Calculated properties

| Formula | Symmetry | System | Method | Result |
|---|---|---|---|---|
| NbGaSi (niobium gallium silicide) | Cmcm | (010) surface plane | the study of adsorption in HSE06+D4 (starting from r2SCAN's structures) | adsorption energy ΔE_O calculated with HSE06+D4 -0.23 eV |
| AgCdAlTe3 (silver cadmium aluminum telluride) | Cm | (010) surface plane | the study of adsorption in HSE06+D4 (starting from r2SCAN+rVV10's structures) | adsorption energy ΔE_O calculated with HSE06+D4 0.95 eV; adsorption energy ΔE_S calculated with HSE06+D4 0.10 eV; E_ads(O) − E_ads(S) (HSE06+D4) 0.853 eV |
| SrAl2Te2Se2 | Cccm | (011) surface plane | the study of adsorption in HSE06+D4 (starting from r2SCAN+rVV10's structures) | adsorption energy ΔE_O calculated with HSE06+D4 0.66 eV; adsorption energy ΔE_S calculated with HSE06+D4 -0.30 eV; E_ads(O) − E_ads(S) (HSE06+D4) 0.955 eV |
| Y3Ni6Ga2 | Im-3m | (110) surface | the study of adsorption in HSE06+D4 (starting from r2SCAN's structures) | adsorption energy ΔE_O calculated with HSE06+D4 -2.99 eV; adsorption energy ΔE_N calculated with HSE06+D4 -2.33 eV; E_ads(N) − E_ads(O) (HSE06+D4) 0.67 eV |
| CaBe2P2 (calcium beryllium phosphide) | P-3m1 | (10-11) surface plane | the study of adsorption in HSE06+D4 (starting from r2SCAN's structures) | adsorption energy ΔE_O calculated with HSE06+D4 -0.03 eV; adsorption energy ΔE_S calculated with HSE06+D4 -0.70 eV; E_ads(O) − E_ads(S) (HSE06+D4) 0.666 eV |
| Ag3AsSe4 | Pmn21 | (010) surface | the study of adsorption in HSE06+D4 (starting from r2SCAN+rVV10's structures) | adsorption energy ΔE_O calculated with HSE06+D4 2.53 eV; adsorption energy ΔE_S calculated with HSE06+D4 0.84 eV; E_ads(O) − E_ads(S) (HSE06+D4) 1.688 eV |
| InSnTe (indium tin telluride) | R-3m | (0001) surface plane | the study of adsorption in HSE06+D4 (starting from r2SCAN+rVV10's structures) | adsorption energy ΔE_O calculated with HSE06+D4 2.14 eV; adsorption energy ΔE_S calculated with HSE06+D4 0.99 eV; E_ads(O) − E_ads(S) (HSE06+D4) 1.147 eV |
| YCrB4 | Pbam | (211) surface | the study of adsorption in HSE06+D4 (starting from r2SCAN's structures) | adsorption energy ΔE_O calculated with HSE06+D4 -2.66 eV; adsorption energy ΔE_S calculated with HSE06+D4 -2.98 eV; E_ads(O) − E_ads(S) (HSE06+D4) 0.323 eV |